AlNb0.25Ta0.75O4 in C2/m, random alloy by HSE06 hybrid DFT -> calculated band gap 5.41 eV